DFT results

Pd2Se3 (No. 59) by r2SCAN+rVV10 -> E_form -0.31 eV/atom
Mg2CdN2 (No. 139) by r2SCAN -> E_form -0.51 eV/atom